With HSE06 on r2SCAN+rVV10 geometries, we obtain for a CuInP₂S₆-type CuInP₂Se₆ monolayer (initially polar structure relaxed under -2% biaxial strain, P pointing up) (remark: not checked against measurements) a P_2D (out of plane, positive upward) of 3.32 pC/m and an electrostatic potential step ΔV (upper minus lower vacuum) of 0.375 V.